Within r²SCAN+rVV10 with PBEsol's Born charges and ε∞, rutile TiO2 with 1 Mg for Ti and 1 O vacancy in 8 formula units (lowest arrangement found, (110) film clamped to the lattice of RuO2, space group P1, the ideal rutile cell's axes a ≤ b, single domain at 0 K and fixed strain) (remark: this method missed its lab check; for one orientation of the dopants; the cell is polar, so this may be a frozen ferroelectric's response; undoped rutile TiO2 comes out much too soft) is found to have a mean static permittivity of 126, a static permittivity normal to the film of 96.6, a static permittivity along a of 97.5, a static permittivity along b of 91.6 and a static permittivity along c of 190.

the gas-phase dissociation ZnMe2(PH3)⁺ → ZnMe(PH3)⁺ + CH3 was studied in ωB97M-V//ωB97X-D3(BJ) (remark: not checked against measurements), where its dissociation energy at 0 K equals 0.43 eV.

Within r²SCAN ΔSCF on HSE06 geometries, a Si atom (bonded to 3 Si at 2.34 to 2.37 Å; 0.0 Å from the defect's centre; 0.4 Å into the Si from the interface) at a Si dangling bond (backed by three Si, a centre of the Pb family) (charge -1; 0.4 Å into the Si from the interface) in a stack of nitrided SiO2 on Si(110) (remark: atoms' shifts narrowly missed their lab check; one small model of the interface; the frozen core made Si's shifts 12% too large in test molecules) is found to have a core-level Si 2p binding-energy shift (relative to the same atom without the defect) of -1.52 eV.

Within RPBE//rev-vdW-DF2, AlH3I on the Al-terminated (110) surface of Al3Ti (remark: the same calculation in rev-vdW-DF2 missed its lab check; some starts fell apart, so it may be short-lived) is found to have a formation energy (against Al(s), HI(g) and H2(g)) of -1.48 eV.

dissociation of adsorbed SiBrI2 into SiBrI* and I* on Si-terminated t-MoSi2(112) (tetragonal) was studied in rev-vdW-DF2 (remark: not checked against measurements), where its reaction energy (each species adsorbed separately) equals -0.48 eV.

Within ωB97M-V/C-PCM//B3LYP-D4, the wet-etch step in which aqueous OH⁻ cleaves SiCl2(OH)-Cl at the Si-Cl bond (3 further explicit waters, etchant at 1 mol/L, associative path) (remark: this method missed its lab check) is found to have a Gibbs energy of the reactant complex relative to the separated reactants (25 °C) of -58.6 kJ/mol, a Gibbs energy of the first transition state relative to the separated reactants (Si-O forms, 25 °C) of -4.2 kJ/mol, a Gibbs energy of the intermediate relative to the separated reactants (adduct, 25 °C) of -5.5 kJ/mol, a Gibbs energy of the second transition state relative to the separated reactants (Si-Cl breaks and 3 H transfers, 25 °C) of -1.8 kJ/mol and a Gibbs energy of the product complex relative to the separated reactants (25 °C) of -149.1 kJ/mol.

Within r²SCAN ΔSCF on r²SCAN+rVV10 geometries, a C atom (in C10H8Co; bonded to H, 2 C and Co; one of 8 alike) of reacted CoCp2 (split into C10H8Co (on Ru) and 2 × H (on Ru)) on bare (110) face of RuAl (coverage 1.00 per nm²) (remark: not checked against measurements; other products may be lower) is found to have a core-level C 1s binding-energy shift (relative to C bonded to 4 H in gaseous CH4, after adding the adsorbate-free surface's work function) of -1.55 eV, an initial-state part of the C 1s shift (relative to C bonded to 4 H in gaseous CH4, after adding the adsorbate-free surface's work function) of 2.48 eV and a final-state (screening) part of the C 1s shift (relative to C bonded to 4 H in gaseous CH4, after adding the adsorbate-free surface's work function) of -4.03 eV.

Within r²SCAN-D4//ωB97X-D3(BJ), the gas-phase ion-pair dissociation e⁻ + CoI2 → CoI⁺ + I⁻ + e⁻ (remark: not checked against measurements; an electronic state is unsure) is found to have a thermochemical threshold energy at 0 K of 8.20 eV.

oxygen vacancy (V_O) close to the interface between amorphous HfO2 and amorphous InGaZnO4 (2.0 Å into the amorphous InGaZnO4 from interface 2, at a site bonded to 2 Ga + 1 In + 1 Zn) was studied in r2SCAN (remark: one site in one model; shallow levels aren't counted; a nearby site is lower; a lower state of another sort isn't counted; a lower structure may be missing), where its stable charge across the gap of amorphous InGaZnO4 equals 2 e.

Within ωB97M-V/SMD//B3LYP-D4, the aqueous cleavage of the In-O bond of [In(OH)3-OSi(OH)3]⁻ (a cluster model of a silicate of In) by HF with H3O⁺ (3 further explicit waters, etchant at 1 mol/L, its parts already together, a path on which the metal first binds the new group) (remark: this method missed its lab check; the metal has fewer neighbors than in many solids, so may react far more easily than its film; the metal may hold too few waters; ωB97M-V's barriers on metals are below measured ones; forms with a further bridge, which can be much lower, were left out) is found to have a Gibbs energy barrier at 25 °C (largest rise from the reactants or any minimum reached first) of 36.5 kJ/mol and a log10 of the Eyring rate per bond in s⁻¹ (25 °C, 1 mol/L of preassociated etchant) of 6.4.

Substitutional yttrium on the aluminum site neighboring an aluminum monovacancy in 2H-aluminum nitride (net spin 2 μB at charge +1 and 3 μB at charge 0, in a metastable form at charge +1) was studied in r2SCAN (remark: the same atoms are lower as another defect; may be a broken-symmetry spin state; the spin is unsure; such barriers missed their lab check, and real ones can be far lower), where its classical capture barrier from the configuration-coordinate curves (hole capture at charge 0) equals 0.02 eV and its Marcus capture barrier (hole capture at charge 0) equals 0.02 eV.

Within ωB97M-V//ωB97X-D3(BJ), the gas-phase dissociation SiF2(NHtBu)⁺ → SiF(NHtBu)⁺ + F (remark: not checked against measurements) is found to have a dissociation energy at 0 K of 6.19 eV.

Ca and Si co-doped wurtzite AlN (8.33% and 8.33% of cation sites, respectively) ((0001) film at +1% biaxial strain, one quasi-random Al40Ca4Si4N48 cell, single domain) was studied in PBEsol (remark: not checked against measurements), where its elastic constant C11 equals 316 GPa, its elastic constant C12 equals 117 GPa, its elastic constant C13 equals 108 GPa, its elastic constant C33 equals 283 GPa and its elastic constant C44 equals 100 GPa.

Within transition-state theory on r²SCAN+rVV10, one H2 molecule in amorphous silicon oxycarbide with 9% C and no H (modelled as Si42C10O64) (at one cell's bottleneck, in a ring of 9 Si and 9 O atoms, centred 2.41 Å from the nearest atom of the undisturbed glass, closest contact H to O 2.11 Å) (remark: not checked against measurements; the glass is a bond-switching model; uncertain by an order of magnitude or more; a real film may be far more permeable) is found to have a log10 of the permeability in mol/(m s Pa) (that cell's, dilute gas, 25 °C) of -15.5, a log10 of the permeability in mol/(m s Pa) (that cell's, dilute gas, 200 °C) of -14.4, a log10 of the permeability in mol/(m s Pa) (that cell's, dilute gas, 400 °C) of -13.8 and a log10 of the permeability in mol/(m s Pa) (that cell's, dilute gas, 900 °C) of -13.0.

Within PBEsol ΔSCF on r²SCAN+rVV10 geometries, a C atom (bonded to H and 2 C, and to Ta of the surface) of intact adsorbed acetylacetone (enol) on clean cubic TaN(100) in a distorted geometry (coverage 0.65 per nm²) (remark: its lab check passed, but had no case like this; the thin slab distorts; the surface is metastable, as it has a lower form; the slab is probably too thin, so it may be 0.4 eV off; at best metastable, as a reacted form is lower) is found to have a core-level C 1s binding energy (from the Fermi level, calibrated to one measured line) of 284.77 eV.

Within scalar-relativistic MP2, an isolated pair of neutral Na and I atoms (lowest electronic state found, relative to the separate atoms) (remark: not checked against measurements) is found to have an interaction energy (2 Å apart) of -0.448 eV and an interaction energy (2.2 Å apart) of -2.229 eV.

The band of the symmetric N-H stretch of hydrogen-bonded NH2 bonded to Si (one mode per cell) at the reacting site after the step N-H* + MoCl5 → N-MoCl4* + HCl on β-Si3N4(0001) with NH2 and NH coverages of 6.0 and 6.0 nm⁻² (1.5 nm² cell) was studied in r²SCAN+rVV10 (remark: such values missed their lab check in r2SCAN+rVV10; the product may have lower forms), where its harmonic wavenumber equals 3469 cm-1 and its harmonic wavenumber with D in place of H equals 2510 cm-1.

dual cation-doped m-HfO2 (P21/c) with Al on 12.5% and Ce on 6.25% of cation sites and charge-compensating vacancies on 3.12% of O sites (stress-free, one quasi-random Hf26Al4Ce2O62 cell) was studied in HSE06 (remark: not checked against measurements), where its shortest edge of the pseudocubic cell equals 5.107 Å, its middle edge of the pseudocubic cell equals 5.127 Å and its longest edge of the pseudocubic cell equals 5.301 Å.

Within ωB97X-D3(BJ), gaseous In(OiPr)3⁺ (doublet, cation of: triisopropoxoindium) is found to have a zero-point energy of 7.989 eV.

The reaction MoOCl4 → MoOCl3* + Cl* on clean Co(0001) surface (0.84 nm² cell) was studied in r²SCAN+rVV10 (remark: this method missed its lab check on barriers; a lower path may exist; its electronic state is in doubt), where its transition-state energy (relative to the separated reactants) equals -4.01 eV.

A C atom (in C7H9Ru; bonded to 2 H and 2 C) of the adsorbed product of the step O-H* + Ru(EtCp)(dmpd) → O-Ru(EtCp)* + Hdmpd (dmpd = 2,4-dimethylpentadienyl) on hydroxylated monoclinic HfO2 (-111) facet with 2.3 terminal OH and 2.3 μ-OH groups per nm² (coverage 0.76 per nm²) was studied in r²SCAN+rVV10 (remark: the product may have lower forms), where its shortest bond length C-H equals 1.09 Å, its longest bond length C-H equals 1.10 Å, its shortest bond length C-C equals 1.50 Å, its longest bond length C-C equals 1.52 Å and its height above the adsorbate-free surface's top heavy atom equals 2.5 Å.

Within rev-vdW-DF2 on r²SCAN+rVV10 geometries, Pt adatom on suspended graphene with a 5-7 tilt grain boundary (misorientation angle 21.8°) (remark: not checked against measurements; assumes that the spin changes freely) is found to have a barrier to pass through the sheet from where it lands of 4.84 eV.

AlMe3 adsorbed on α-cristobalite SiO2(101) with 4.9 NH2 per nm² (coverage 0.61 per nm², intact) was studied in HSE06-D3//r²SCAN+rVV10 (remark: not checked against measurements; counts from the monomer, though the vapour can be largely dimers; the surface is metastable, as it has a lower form), where its adsorption energy (negative if bound) equals -1.58 eV.

Within ωB97M-V/SMD//B3LYP-D4 with 12 explicit outer waters plus a DLPNO-CCSD(T) correction found without them, the aqueous equilibrium [NbO(C6H5O2)(OH)2(H2O)] ⇌ [NbO(C6H4O2)(OH)2(H2O)]⁻ + H⁺ (ligand, in any protonation state: catecholate) (remark: the same calculation in ωB97M-V/SMD missed its lab check; the method's mean absolute error on like measurements is 1.9 log units) is found to have a pKa at 25 °C of 2.7.

a short-circuited SrRuO3/PbTiO3/SrRuO3 (001) capacitor with a tetragonal P4mm film and RuO2-terminated electrodes (25 cation planes thick, ending in PbO, cubic perovskite SrRuO3 strained to fit the film, abrupt single-domain model) was studied in LDA on r²SCAN+rVV10 geometries (remark: the same calculation in r2SCAN+rVV10 missed its lab check; carriers spilled into the film in r2SCAN+rVV10, so barriers and fields reflect a pinned band edge, not the interface; includes any change in the interface's bonding), where its change in the electron barrier on polarization switching (pointing away from the electrode minus toward it) equals 1.16 eV.

Within r²SCAN+rVV10//rev-vdW-DF2, the reaction Hacac* → acac* + H* on Si-terminated PtSi(011) (axes b < a < c) (Hacac: acetylacetone (enol), acac: acetylacetonate) (remark: the same calculation in rev-vdW-DF2 missed its lab check) is found to have an activation barrier from the adsorbed reactant of 1.14 eV and an energy of the transition state relative to the gas-phase reactant of -1.27 eV.

the gas-phase ion-pair dissociation e⁻ + MoFCl2 → MoCl2⁺ + F⁻ + e⁻ was studied in r²SCAN-D4//ωB97X-D3(BJ) (remark: not checked against measurements), where its thermochemical threshold energy at 0 K equals 10.53 eV.

The reaction Na-O + H2O → Na-OH + H-O of one molecule with one Na-O bond in a-Na2Si2O5 (mean over 3 typical bonds) was studied in PBE0-D3(BJ) on r²SCAN+rVV10 geometries (remark: barely checked against measurements; a learned potential made the glass; probably about 0.2 eV too low, to judge by coupled cluster on molecules; the search is unsure in glasses with a metal; many such bonds gave no path; at some sites the attacked bond doesn't fully break), where its transition-state energy (relative to the free gas and the empty glass) equals 0.58 eV.

The etch step *Mo + *I → MoI(g) (the Mo is an adatom, and takes I from the terrace) on Mo(110) with a terrace I coverage of 0.9 nm⁻² (1.12 nm² cell) was studied in RPBE//r²SCAN+rVV10 (remark: not checked against measurements; the open-shell product is less sure), where its overall barrier (largest rise from any state to a later one, desorption included) equals 5.04 eV.

the homogeneous gas reaction AlF3 + SiF2 → Al(SiF3)F2 (bond insertion) was studied in PW6B95-D3(BJ)//ωB97X-D3(BJ), where its reaction enthalpy at 298 K equals -108.7 kJ/mol.

NaCl-type GaN with 25% Ca and 25% Zr substitution on the cation sublattice (stress-free, one quasi-random Ga24Ca12Zr12N48 cell) was studied in r2SCAN (remark: the same calculation in r2SCAN+rVV10 missed its lab check), where its energy relative to the wurtzite phase equals 173.7 meV per formula unit.

Within B2GP-PLYP-D3(BJ)//ωB97X-D3(BJ), gaseous Ag(allyl) (name: (allyl)silver) (remark: not checked against measurements) is found to have a vertical ionization energy of 7.59 eV, an adiabatic ionization energy of 7.15 eV, a vertical electron affinity of 0.62 eV, an adiabatic electron affinity of 0.73 eV and an anion vertical detachment energy of 0.75 eV.